orthorhombic InTaTeO<sub>5</sub>(TeO<sub>3</sub>) in Pca2<sub>1</sub>
functional: r2SCAN
d<sub>NN</sub>(Ta–O): 1.89 angstrom
d<sub>NN</sub>(Te–O): 1.89 angstrom
d<sub>NN</sub>(In–O): 2.15 angstrom

triclinic C<sub>32</sub>H<sub>28</sub>N<sub>6</sub>NiO<sub>4</sub> in P-1
functional: r2SCAN+rVV10
d<sub>NN</sub>(H–C): 1.08 angstrom
d<sub>NN</sub>(N–O): 1.26 angstrom
d<sub>NN</sub>(N–C): 1.32 angstrom
first-neighbor distance r(C–C): 1.39 angstrom
d<sub>NN</sub>(N–Ni): 2.04 angstrom

rhombohedral MgSn<sub>4</sub>Se<sub>5</sub> in R-3m
functional: r2SCAN+rVV10
d<sub>NN</sub>(Mg–Se): 2.81 angstrom
d<sub>NN</sub>(Sn–Se): 2.97 angstrom

orthorhombic Rh<sub>6</sub>AuZn<sub>5</sub> in Immm
functional: r2SCAN
d<sub>NN</sub>(Rh–Zn): 2.56 angstrom
d<sub>NN</sub>(Rh–Au): 2.68 angstrom